Simulation summary

CaAl2Sb2O7 (space group R32) by DFT-r2SCAN (remark: signs depend on the cell's orientation) → piezoelectric matrix element d$_{11}$ (strain-charge form) -1.0 pC/N, piezoelectric matrix element d$_{14}$ (strain-charge form) -4.9 pC/N
zinc indium tin phosphide ZnIn$_{2}$SnP$_{4}$ (space group I$\bar{4}$2m), 600 K by DFT-r2SCAN → heat-carrier mean free path (median) 180 nm, v$_{median}$ of heat-carrying phonons 2.6 km s⁻¹, median τ$_{ph}$ (heat carriers) 66 ps